Calculated properties

Crystal	Symmetry	Functional	r2SCAN spin Hall conductivity with spin polarization parallel to the spin current [ħ/e S/cm]	σ_SH (r2SCAN) [ħ/e S/cm]
TaW2	Fmmm	r2SCAN, intrinsic part, bands filled at 300 K	162	-987